When gas-phase negative ion formation via e⁻ + TeOCl₂ → TeOCl⁻ + Cl is calculated with CCSD(T)//ωB97X-D3(BJ) (remark: not checked against measurements; a ground state's spin is unsure), the thermodynamic threshold (T = 0 K) is 0.40 eV.
We ran HSE06 on V_O defect in the interface region of a-HfO₂ on a-In₃GaZn₂O₈ (at a depth of 5.5 Å in amorphous HfO₂ from interface 2, 3-fold coordinated by Hf) (remark: one site in one model; shallow levels aren't counted; a lower structure may be missing) and found that its stable charge q between the valence and conduction band edges of a-In₃GaZn₂O₈ is 2 e.
When the aqueous cleavage of the Si-Cl bond of Si(OSiH3)2(OH)-Cl (a cluster model of SiO2 with leftover Cl) by F⁻ (microsolvated by 3 extra waters, 1 mol/L etchant, direct reaction without forming an adduct, not the most favorable path found) is calculated with r2SCAN-D4/SMD//B3LYP-D4 (remark: this method missed its lab check), the Gibbs free energy of activation ΔG‡ at 25 °C for the greatest climb from the reactants or any previously reached minimum is 35.0 kJ mol⁻¹.
We ran PBE0-D3(BJ) on gaseous MoO2Cl2(PH3) and found that its μ is 4.98 D, its HOMO level is -8.52 eV, its theoretical HOMO–LUMO gap is 5.12 eV, its zero-point energy (ZPE) is 96.5 kJ mol⁻¹, its standard molar entropy at 298 K is 405 J/(mol K) and its harmonic wavenumber of the most intense infrared absorption is 999 1/cm.
We ran PBE0-D3(BJ)//ωB97X-D3(BJ) on the gas-phase dissociative electron attachment e⁻ + InMe(dmae) → InMe⁻ + dmae (dmae: 2-dimethylaminoethoxo) (remark: not checked against measurements) and found that its thermodynamic threshold (T = 0 K) is 2.00 eV.
When the etch step (*N)2(*NH)Ge(NH2) + HCl(g) → (*N)2(*NH)GeCl + NH3(g) (HCl replacing NH2; Ge in place of the reacting Si atom) on β-Si₃N₄(0001) slab capped with 6.0 NH₂/nm² and 6.0 NH/nm² (in-plane cell area of 1.50 nm²) is calculated with HSE06-D3(BJ)//r2SCAN+rVV10, the theoretical initial thin-slab band gap including surface states is 4.15 eV, the slab HOMO energy vs. vacuum before the reaction step is -4.89 eV, the lowest unoccupied level of the slab relative to the vacuum level before reaction is -0.75 eV, the theoretical Eg (thin slab with surface states, after the step, any gaseous product desorbed) is 4.37 eV, the E_HOMO − E_vac of the slab (after the step, any gaseous product desorbed) is -5.17 eV and the slab LUMO energy vs. vacuum after reaction, with any gas-phase product removed is -0.81 eV.
We ran RPBE//rev-vdW-DF2 on *CH₃CO → *CH₃C + *O over W(110) and found that its forward barrier Ea,fwd, referenced to the adsorbed reactant is 0.14 eV.
When the gas-phase reaction Zr(OMe)4(NHMe2) → Zr(OMe)4 + HNMe2 is calculated with PBE0-D3(BJ) (remark: not checked against measurements), the bond dissociation energy at 298 K (as an enthalpy) is 63.9 kJ mol⁻¹ and the ΔS of reaction at T = 298 K and p = 1 bar is 146 J/(mol K).